compound & symmetry & system & method & result \\
\hline
GdAl2Si2 & P-3m1 & - & HSE12s & N(E) within ~0.4 eV of EF 0.268 states/eV per atom; spin polarisation of the electronic states near the Fermi level 10.77 %; largest on-site spin moment 7.155 Bohr magnetons \\
B2 VRu & - & Cu_V defect, 25% Cu doping & HSE06 & N(E) within ~0.4 eV of EF 0.619 states/eV per atom \\